Calculated properties

crystal  symmetry  case  functional  mean electron mass [m_e]
tetragonal yttrium(III) oxide  P4̄2₁c  -  TPSS  0.51
orthorhombic MgZnSnO₄  Imma  (001) in-plane biaxial strain of +2%  PBEsol  0.27
monoclinic In₂Ga₃P₅  C2  -  PBEsol  0.07
orthorhombic barium carbonate  Pnma  -  PBEsol+D3  0.55